DFT results

* otherwise H-covered 3C-SiC(001)-2×1, reaction SiHCl(g) → SiHCl* (addition to dangling bonds; one Si atom bonds to the bare site) at a bare Si atom, a neighbouring Si bears H, 1.52 nm² cell: r2SCAN+rVV10 Si-Si bond length of the newly formed bond in the product 2.35 angstrom